crystal, symmetry, theory, result
C3CsMnN3, Fm-3m, r2SCAN meta-GGA, mean atoms-in-molecules (AIM) basin volume for Cs 36.6 Å³; mean atoms-in-molecules (AIM) basin volume for Mn 7.6 Å³; mean atoms-in-molecules (AIM) basin volume for C 10.4 Å³; mean atoms-in-molecules (AIM) basin volume for N 17.2 Å³
Ce2NiS4, P21/m, r2SCAN meta-GGA, mean atoms-in-molecules (AIM) basin volume for Ce 19.2 Å³; mean atoms-in-molecules (AIM) basin volume for Ni 11.7 Å³; mean atoms-in-molecules (AIM) basin volume for S 23.7 Å³
Cs2PaNpSe4, P2/m, r2SCAN+rVV10, mean atoms-in-molecules (AIM) basin volume for Cs 37.1 Å³; mean atoms-in-molecules (AIM) basin volume for Pa 22.7 Å³; mean atoms-in-molecules (AIM) basin volume for Np 22.8 Å³; mean atoms-in-molecules (AIM) basin volume for Se 36.0 Å³
C4H8Cl2CoO2, C2/c, r2SCAN+rVV10, mean atoms-in-molecules (AIM) basin volume for Co 10.1 Å³; mean atoms-in-molecules (AIM) basin volume for H 6.2 Å³; mean atoms-in-molecules (AIM) basin volume for C 7.4 Å³; mean atoms-in-molecules (AIM) basin volume for O 10.6 Å³; mean atoms-in-molecules (AIM) basin volume for Cl 29.6 Å³
Br3ORb6, R-3c, r2SCAN+rVV10, mean atoms-in-molecules (AIM) basin volume for Rb 32.4 Å³; mean atoms-in-molecules (AIM) basin volume for O 19.9 Å³; mean atoms-in-molecules (AIM) basin volume for Br 49.5 Å³
CoFe2Ir3, Cmmm, r2SCAN meta-GGA, mean atoms-in-molecules (AIM) basin volume for Fe 9.1 Å³; mean atoms-in-molecules (AIM) basin volume for Co 9.4 Å³; mean atoms-in-molecules (AIM) basin volume for Ir 17.3 Å³
Na2S4ScTi, P2/m, r2SCAN meta-GGA, mean atoms-in-molecules (AIM) basin volume for Na 8.9 Å³; mean atoms-in-molecules (AIM) basin volume for Sc 9.9 Å³; mean atoms-in-molecules (AIM) basin volume for Ti 10.1 Å³; mean atoms-in-molecules (AIM) basin volume for S 29.3 Å³
Ni2Pd3, C2/c, r2SCAN meta-GGA, mean atoms-in-molecules (AIM) basin volume for Ni 11.1 Å³; mean atoms-in-molecules (AIM) basin volume for Pd 15.0 Å³
FeAl2Si2, C2/m, r2SCAN meta-GGA, mean atoms-in-molecules (AIM) basin volume for Fe 19.6 Å³; mean atoms-in-molecules (AIM) basin volume for Al 7.0 Å³; mean atoms-in-molecules (AIM) basin volume for Si 18.1 Å³
N4Pu2SrZn, Cmcm, r2SCAN meta-GGA, mean atoms-in-molecules (AIM) basin volume for Sr 17.8 Å³; mean atoms-in-molecules (AIM) basin volume for Zn 10.3 Å³; mean atoms-in-molecules (AIM) basin volume for Pu 16.8 Å³; mean atoms-in-molecules (AIM) basin volume for N 14.7 Å³
Pa2PuTe6Tl3, C2/m, r2SCAN+rVV10, mean atoms-in-molecules (AIM) basin volume for Tl 31.8 Å³; mean atoms-in-molecules (AIM) basin volume for Pa 24.3 Å³; mean atoms-in-molecules (AIM) basin volume for Pu 24.1 Å³; mean atoms-in-molecules (AIM) basin volume for Te 41.1 Å³
Au2PuRbSb2, P-3m1, r2SCAN+rVV10, mean atoms-in-molecules (AIM) basin volume for Rb 29.4 Å³; mean atoms-in-molecules (AIM) basin volume for Pu 21.7 Å³; mean atoms-in-molecules (AIM) basin volume for Au 28.5 Å³; mean atoms-in-molecules (AIM) basin volume for Sb 33.6 Å³
Fe2OPd, Cm, r2SCAN meta-GGA, mean atoms-in-molecules (AIM) basin volume for Fe 10.9 Å³; mean atoms-in-molecules (AIM) basin volume for Pd 19.3 Å³; mean atoms-in-molecules (AIM) basin volume for O 10.8 Å³
IrMoSe4, P1, r2SCAN+rVV10, mean atoms-in-molecules (AIM) basin volume for Ir 16.2 Å³; mean atoms-in-molecules (AIM) basin volume for Mo 13.3 Å³; mean atoms-in-molecules (AIM) basin volume for Se 24.8 Å³
La2RuSr, R3m, r2SCAN meta-GGA, mean atoms-in-molecules (AIM) basin volume for La 34.9 Å³; mean atoms-in-molecules (AIM) basin volume for Ru 33.4 Å³
CuInUSe3, Cmcm, r2SCAN+rVV10, mean atoms-in-molecules (AIM) basin volume for Cu 14.1 Å³; mean atoms-in-molecules (AIM) basin volume for In 27.8 Å³; mean atoms-in-molecules (AIM) basin volume for U 20.3 Å³; mean atoms-in-molecules (AIM) basin volume for Se 30.3 Å³
AuCs2O2, I4/mmm, r2SCAN+rVV10, mean atoms-in-molecules (AIM) basin volume for Cs 34.8 Å³; mean atoms-in-molecules (AIM) basin volume for Au 30.6 Å³; mean atoms-in-molecules (AIM) basin volume for O 16.5 Å³
Ce2GeN5Nb, Cmc21, r2SCAN meta-GGA, mean atoms-in-molecules (AIM) basin volume for Ce 16.3 Å³; mean atoms-in-molecules (AIM) basin volume for Ge 8.8 Å³; mean atoms-in-molecules (AIM) basin volume for Nb 10.5 Å³; mean atoms-in-molecules (AIM) basin volume for N 12.9 Å³
Mn3AlO6, P-1, r2SCAN+U, mean atoms-in-molecules (AIM) basin volume for Mn 7.9 Å³; mean atoms-in-molecules (AIM) basin volume for Al 3.8 Å³; mean atoms-in-molecules (AIM) basin volume for O 13.7 Å³
Ge6Rh7Yb4, Im-3m, r2SCAN meta-GGA, mean atoms-in-molecules (AIM) basin volume for Yb 14.1 Å³; mean atoms-in-molecules (AIM) basin volume for Rh 18.4 Å³; mean atoms-in-molecules (AIM) basin volume for Ge 17.2 Å³
AcCs3Np2Te6, C2/m, r2SCAN+rVV10, mean atoms-in-molecules (AIM) basin volume for Cs 41.1 Å³; mean atoms-in-molecules (AIM) basin volume for Ac 27.7 Å³; mean atoms-in-molecules (AIM) basin volume for Np 24.6 Å³; mean atoms-in-molecules (AIM) basin volume for Te 51.6 Å³
Br6RbScY, P-31c, r2SCAN+rVV10, mean atoms-in-molecules (AIM) basin volume for Rb 29.5 Å³; mean atoms-in-molecules (AIM) basin volume for Y 15.0 Å³; mean atoms-in-molecules (AIM) basin volume for Sc 12.6 Å³; mean atoms-in-molecules (AIM) basin volume for Br 42.0 Å³
ClNPu, R-3m, r2SCAN+rVV10, mean atoms-in-molecules (AIM) basin volume for Pu 17.2 Å³; mean atoms-in-molecules (AIM) basin volume for N 13.0 Å³; mean atoms-in-molecules (AIM) basin volume for Cl 28.9 Å³
AsBa3, R-3m, r2SCAN+rVV10, mean atoms-in-molecules (AIM) basin volume for Ba 58.6 Å³; mean atoms-in-molecules (AIM) basin volume for As 48.1 Å³